Simulation summary

Task: estimate the PBE result for GeHf2N4 (space group Pm, monoclinic).
Answer: CBM effective mass 0.41 m_e

Q: What does r²SCAN give for ordered Hf0.25Ti0.75O2 (space group C2/m, monoclinic) (ε_[001] = +0.75%, uniaxial) (remark: doubtful)?
A: The CBM effective mass is 0.99 m_e.

Task: estimate the LDA result for B5P3As2 (space group R3m) (+1% biaxial strain in the (0001) plane).
Answer: CBM effective mass 0.32 m_e

Q: What does WC give for defect chalcopyrite CdAl2S4 (space group I-4)?
A: The CBM effective mass is 0.26 m_e.